Simulation summary

Within HSE06, a vacancy of Ca in CaF2 (space group Fm-3m) (net spin 1 μB at charge -1 and 0 μB at charge -2) (remark: one vibration describes it poorly; such values missed their lab check) is found to have a Huang-Rhys parameter for charge state -1, from the relaxed geometry of charge state -2 of 30, an effective phonon energy ħΩ in charge state -1, along the -1/-2 configuration coordinate of 43 meV, a Huang-Rhys parameter for charge state -2, from the relaxed geometry of charge state -1 of 110, an effective phonon energy ħΩ in charge state -2, along the -1/-2 configuration coordinate of 32 meV and a photoluminescence linewidth at 0 K for recombination of a conduction-band electron with the defect in charge state -1 of 0.98 eV. Within r²SCAN with half a core hole, an O atom (neighbours In at 2.10 Å (which has 6 O), In at 2.12 Å (5 O), In at 2.21 Å (6 O), Ga at 2.29 Å (5 O)) in a-In-Ga-O (cation ratio In:Ga = 2:1) (defect-free, quenched sample 5, 1 eV broadening, energy scale calibrated to ZnO's measured peak) (remark: such values missed their lab check; a learned potential made the glass) is found to have an O K-edge absorption threshold (taken at a cross-section of 0.25 Mb) of 531.39 eV, a center of gravity of the O K-edge absorption from 528 to 548 eV of 538.78 eV, a 1st peak energy in O K-XANES (of 4 peaks) of 533.7 eV, an O K-edge XAS peak position (peak 2 of 4) of 536.3 eV, an oxygen K-edge NEXAFS peak position (3rd peak out of 4) of 539.5 eV and an O K-edge XAS peak position (4th of 4 peaks) of 547.4 eV. Within ωB97X-D3(BJ), the vapor-phase conversion of BBr3 and BCl3 into BBr2Cl and BBrCl2 by exchange of ligands is found to have a relative entropy ΔS of the singlet TS in step 2 of 2 at 298 K and 1 bar (separated reactants as zero) of -159.0 J/(mol K) and a ZPE contribution to ΔH‡ referenced to infinitely separated reactants (singlet channel, step 2 of 2) of -0.8 kJ mol⁻¹. AlH(iPr-amd) adsorbed on Al-terminated NiAl(100) (iPr-amd: N,N'-diisopropylacetamidinate) was studied in rev-vdW-DF2, where its work function shift on adsorption at 1 adsorbate per 1.49 nm² equals -0.59 eV and its largest harmonic frequency of the adsorbed species equals 3036 cm^-1. Within PBEsol, amorphous Ru36Al24C40 (melt-quenched) (remark: some light atoms bonded to each other; not fully relaxed; a learned potential made the glass) is found to have a total DOS per atom at the Fermi energy of 0.35 states/(eV atom). Within transition-state theory on r²SCAN+rVV10, one N2 molecule in amorphous Zr2Al2O7 (at one cell's bottleneck, centred 1.51 Å from the nearest atom of the undisturbed glass, closest contact N to O 2.17 Å) (remark: not checked against measurements; a learned potential made the glass; bonds of the glass change; for the intact gas, which may also react with the glass; the gas is partly an ion, which semilocal DFT favours; a lower path may be missing; uncertain by an order of magnitude or more; a real film may be far more permeable) is found to have a log10 of that cell's dilute-gas permeability in mol/(m s Pa) at 25 °C of -113.9, a log10 of that cell's dilute-gas permeability in mol/(m s Pa) at 200 °C of -77.7 and a log10 of that cell's dilute-gas permeability in mol/(m s Pa) at 400 °C of -59.4. Within r²SCAN+rVV10, Pb substituting for W in free-standing monolayer 2H-WSe2 (remark: such values missed their lab check) is found to have a (+/0) donor level above the valence band of 0.06 eV, a donor ionization energy (+/0) of 1.65 eV, a (+1/0) transition level referenced to vacuum of -5.29 eV, an acceptor ionization energy (0/-) of 0.92 eV, a (0/-) acceptor level below the conduction band of 0.78 eV and a (0/-1) transition level referenced to vacuum of -4.42 eV. Within HSE06, the H_i defect in 2H-tungsten disulfide (net spin 0 μB at charge +1 and 1 μB at charge 0, in a metastable form at charge +1) (remark: one vibration describes it poorly; such barriers missed their lab check, and real ones can be far lower) is found to have an Eb,p (classical, CC diagram, q = 0 before capture) of 0.20 eV. Within PBEsol (partly with r²SCAN force constants) + T-matrix and Boltzmann transport, the Ta_Al defect in corundum (alumina) (neutral, 2 unpaired electrons, 1e20 defects/cm³) (remark: the same calculation in r2SCAN missed its lab check; leaves out scattering by the defect's spin or reorientation; sensitive to a small gap between the defect's levels) is found to have a mean phonon-defect scattering rate at 2 THz (mass perturbation only) of 4.8 ns⁻¹, a mean phonon-defect scattering rate at 3 THz (mass perturbation only) of 83 ns⁻¹, a mean phonon-defect scattering rate at 4 THz (mass perturbation only) of 510 ns⁻¹, a mean phonon-defect scattering rate at 6 THz (mass perturbation only) of 77 ns⁻¹, a mean phonon-defect scattering rate at 8 THz (mass perturbation only) of 67 ns⁻¹ and a mean phonon-defect scattering rate at 12 THz (mass perturbation only) of 39 ns⁻¹. Fe3(CO)9Te2(s) (molecular crystal, space group P-1, 2 formula units per primitive cell) was studied in r²SCAN+rVV10//rev-vdW-DF2 (remark: the same calculation in rev-vdW-DF2 missed its lab check on differences between like compounds; melting and decomposition are ignored), where its decadic logarithm of the saturation pressure p_sat in Pa at 25 °C equals -3.8, its decadic logarithm of the saturation pressure p_sat in Pa at 50 °C equals -2.1, its decadic logarithm of the saturation pressure p_sat in Pa at 100 °C equals 0.6, its decadic logarithm of the saturation pressure p_sat in Pa at 150 °C equals 2.6 and its temperature giving 1 Torr saturation vapor pressure over the solid equals 411 K. planar-constrained hexagonal h-GaN with 12.5% of the cations replaced by Sr and 12.5% by Hf (stress-free, one quasi-random Ga36Sr6Hf6N48 cell) was studied in PBEsol (remark: the same calculation in HSE06 missed its lab check), where its computed band-gap energy (counting any defect levels) equals 0.77 eV. The band of the antisymmetric C-H stretch of CH3 bonded to N (the lower in wavenumber of 2 such; 6 modes per cell) at the reacting site after the step O-H* + HfCp(NMe2)3 → O-Hf(NMe2)3* + CpH on alpha-cristobalite SiO2 (101) surface carrying 4.9 × 10¹⁴ single silanols/cm² (1.6 nm² cell) was studied in r²SCAN+rVV10 (remark: such values missed their lab check in r2SCAN+rVV10; the product may have lower forms), where its intensity-weighted ⟨ν̃_harm⟩ equals 2979 cm^-1, its anharmonicity-corrected wavenumber (Morse model) equals 2844 cm^-1 and its harmonic wavenumber ν̃ of the deuterated analogue (D instead of H) equals 2205 cm^-1. a regular Hf-O bond near the interface of HfO2 on In-terminated InP(001) (3.0 Å into the amorphous HfO2 from interface 1, the upper cation-terminated (001) face of InP against HfO2, total charge 0, reaction: Hf-O + H2 → Hf-H + H-O) was studied in r²SCAN+rVV10 (remark: one path at one site in one model; the bonds that change differ from those named; not checked against measurements), where its forward reaction barrier equals 0.52 eV, its reverse activation energy equals 0.40 eV and its reaction energy equals 0.12 eV. The Cr_Si defect in sinoite (disilicon dinitride oxide) (charge -2, spin 2, about C1 symmetry, nucleus: N with 2 Si at 1.65 Å and 1 Cr at 2.02 Å, 2.02 Å from the atom with the most spin) was studied in HSE06, where its atomic p spin population ρp (PAW sphere) equals -0.007 electrons. Within HSE06, Sr on Zr's site next to a vacancy of O in monoclinic ZrO2 (space group P21/c) (charge -1, spin 1/2, on the O site with 3 Zr at a mean 2.09 Å, about C1 symmetry, nucleus: Zr with 7 O at 2.04 to 2.29 Å, 3.53 Å from the atom with the most spin) (remark: hardly checked against measurements for such a metal; much of the isotropic part may be the PAW potential's error; the isotropic part is numerically unsure by about 3 MHz; the orbital term is left out, and may be large; the isotropic part lacks core polarization) is found to have a ⁹¹Zr isotropic hyperfine coupling constant of -9.26 MHz. the aqueous cleavage of the Si-H bond of SiH(GeH3)2-H (a cluster model of SiGe) by water (helped by H3PO4) (3 further explicit waters, etchant at 1 mol/L, direct path with no adduct) was studied in LC-ωPBE-D3(BJ)/SMD//B3LYP-D4 (remark: this method missed its lab check; the change with temperature is unreliable), where its log10(k_Eyring/s⁻¹) per bond at 80 °C with 1 mol/L etchant equals -8.6 and its log10(k_Eyring/s⁻¹) per bond at 160 °C with 1 mol/L etchant equals -6.4. The v_O–Si_Al complex in rhombohedral perovskite lanthanum aluminate (in its lowest form at each charge) was studied in DD-r²SCAN (remark: rough, as the host's stress is far from linear; the pair may not be bound; the supercell may bias an open shell's anisotropy; not checked against measurements), where its lowest of the three principal elastic dipole components, charge +2, Fermi level pinned to the VBM (positive = lattice dilation) equals -6.8 eV, its intermediate principal value of the elastic dipole tensor (positive = expansive) for charge state +2, Fermi level at the VBM equals -3.5 eV and its P1 in the +2 charge state for EF = Ev (elastic dipole principal values ordered P1 ≥ P2 ≥ P3, positive for dilatation of the crystal) equals -2.6 eV. Within r2SCAN, an O atom (bonded to 1 Ga and 2 Zn; 2.76 Å from the defect) at an O vacancy holding two H (charge +2; as one H on metal and a hydroxyl; the missing O was bonded to 3 Ga; nearest metals Ga at 1.5 Å, Zn at 2.9 Å, Ga at 3.0 Å, Ga at 3.0 Å and Ga at 3.0 Å) in amorphous 1:4:1 indium-gallium-zinc oxide (remark: such values missed their lab check; a learned potential made the glass; includes a lasting rearrangement of the glass) is found to have a C_Q (e²qQ/h) of ¹⁷O of 4.98 MHz and an asymmetry parameter η of the electric field gradient tensor of 0.56. the reaction Si3H8* → SiH3SiH2* + SiH3* on Co/Si-terminated CoSi(100) precovered with 1.9 (EtCp) per nm² (1.56 nm² cell) was studied in rev-vdW-DF2 (remark: this method missed its lab check on clean surfaces' barriers; the clean surface's cell may differ in width), where its transition-state destabilization relative to the clean surface, both energies referenced to the gas (positive = less stable) equals 0.59 eV. Within optB86b-vdW on r²SCAN geometries, niobium diffusion by exchange with a vacancy in Ti5Si3 (pentatitanium trisilicide) (space group #193) (on Ti's site, paired with a vacancy of Ti) (remark: the same calculation in r2SCAN missed its lab check) is found to have an activation energy for diffusion with a frozen-in vacancy concentration of 2.99 eV. Within RPBE-D3//r²SCAN+rVV10, hexafluoroacetylacetone (enol) adsorbed on fluorinated rutile TiO2(110), with 5.2 terminal F and 5.2 bridging F per nm² (coverage 0.87 per nm², intact) (remark: not checked against measurements; depends on the slab's thickness; the surface is metastable, as it has a lower form) is found to have an electronic adsorption energy ΔE_ads, exothermic negative of -0.36 eV. inward diffusion of N at the Sc-terminated ScSi(010) surface (axes c < a < b, 1.7 N atoms/nm², from its most stable site up to 2.15 Å deep to that 2.15 to 4.3 Å deep) was studied in r²SCAN+rVV10 on rescaled rev-vdW-DF2 geometries (remark: not checked against measurements; not the effective barrier, as the route passes a lower minimum that would trap the atom), where its transition-state energy relative to the initial state, excluding zero-point energy equals 0.49 eV. Within rev-vdW-DF2, the transition state for diffusion of S into the Si-terminated C49-TiSi2(021) surface (axes a < c < b, 1.2 S atoms/nm², between its most stable site up to 2.37 Å deep and that 2.37 to 4.73 Å deep) (remark: the real surface would probably be partly covered by its own adatoms) is found to have a perpendicular height of sulfur measured from the outermost atoms of the clean surface of -4.26 Å, a d_min(S–Ti) of 2.11 Å, a d_min(S–Si) of 2.28 Å and a Bader charge on S of -1.35 e. Within harmonic transition-state theory on RPBE//rev-vdW-DF2, the reaction Ru(CH2CHCH2)2(cod)* → Ru(CH2CHCH2)(CH2CHCH)(cod)* + H* on Ru(0001) precovered with 10.1 H per nm² (1.59 nm² cell, cod: 1,5-cyclooctadiene) (remark: the search may have missed a lower arrangement of the layer; the barrier may be too low, as DFT didn't follow the whole path; any barrier to entering the layer is left out; may be too fast, as any rise to the separated fragments isn't counted) is found to have a log10(sr) at 300 °C, with sr the reactive sticking coefficient without blocking by the layer of -14.7. Ni(Me-amd)2 adsorbed on Ni/Si-terminated NiSi(111) precovered with 3.9 I per nm² (1.54 nm² cell, Me-amd: N,N'-dimethylacetamidinate) was studied in RPBE//rev-vdW-DF2 (remark: the same calculation in rev-vdW-DF2 missed its lab check on clean surfaces; the surface itself rearranges; the layer rearranges into a higher form than its reference, and a lower one may exist; an adsorbed state may be short-lived; it may split as it lands), where its adsorbate binding energy (negative = attractive) equals -0.22 eV and its E_ads − E_ads(clean surface), positive if weaker equals 2.13 eV. Within B3LYP-D4/C-PCM, the first transition state in the aqueous cleavage of the Si-Si bond of SiH3-SiH3 (a cluster model of silicon) by OH⁻ (4 further explicit waters, etchant at 1 mol/L, associative path; at this point: Si-O forms) is found to have an interatomic distance r(Si-Si) for the bond to the departing group of 2.339 Å, a magnitude of the unstable-mode frequency of 106 cm^-1, a r(Si–O, forming) of 2.313 Å and an angle between the incoming and leaving groups at the reaction center of 80 degrees. gaseous WH2(CH3C(O)O)Cp was studied in ωB97M-V//ωB97X-D3(BJ), where its ET − ES equals 18.6 kJ mol⁻¹. Within r2SCAN, an O atom (bonded to 2 In and 1 Ga; 2.36 Å from the defect) at an O vacancy (charge +2; the missing O was bonded to 3 In and 1 Ga; nearest metals In at 2.1 Å, Ga at 2.4 Å, In at 2.5 Å, In at 2.7 Å and Ga at 3.3 Å) in a-In-Ga-O (cation ratio In:Ga = 3:1) (remark: not checked against measurements; a learned potential made the glass; without the cell's charged background, about 0.2 eV higher per unit of positive charge; with the core hole its sign may differ) is found to have a ΔEB(O 1s, initial state) with respect to the pristine-film O average of 0.25 eV and an initial-state O 1s core-level binding energy shift relative to the same atom in the defect-free structure of 0.20 eV. Within optB88-vdW//rev-vdW-DF2, Al(CH3)2Cl adsorbed on Al-terminated γ-TiAl(110) precovered with 3.7 CH3CH(CH3)O per nm² (1.37 nm² cell) (remark: the same calculation in rev-vdW-DF2 missed its lab check on clean surfaces; an adsorbed state may be short-lived; the search may have missed a lower arrangement of the layer; it binds differently on the clean surface) is found to have an E_ads − E_ads(clean surface), positive if weaker of 0.65 eV. Within r²SCAN+rVV10, the reaction S-S + HCl → S-Cl + H-S of one molecule with one S-S bond in amorphous GeS2 (at one 2.05 Å bond picked for a low transition state, with the attacked S bonded to 1 S and 1 Ge, and the leaving S to 1 S and 1 Ge at an angle of 100° to the bond) (remark: a learned potential made the glass; the attacked bond doesn't fully break) is found to have a ZPE(products) − ZPE(free reactant molecule) − ZPE(empty glass) of 0.07 eV. The Si_C–Al_Si complex in 4H-silicon carbide (on the quasi-cubic site of C and the quasi-cubic site of Si, net spin 1 μB at charge 0 and 0 μB at charge -1) was studied in DD-r²SCAN + one-dimensional multiphonon theory with HSE06 coupling (remark: the pair isn't bound at some charges; other routes probably dominate; such values missed their lab check badly, and real capture can be far faster), where its electron-capture cross section of the 0 charge state at room temperature, direct multiphonon process equals 1.8e-23 cm². polar orthorhombic (Pca21) Hf0.5Zr0.5O2 with Zn on 3.12% of the cation sites and compensating vacancies on 1.56% of the O sites (clamped to the polar phase's (001) plane at +2% biaxial strain, in its own lowest orientation, one quasi-random Zr16Hf15ZnO63 cell) was studied in r2SCAN (remark: not checked against measurements), where its short lattice constant of the pseudocubic cell equals 4.998 Å, its middle pseudocubic lattice parameter equals 5.150 Å and its maximum pseudocubic lattice parameter equals 5.366 Å.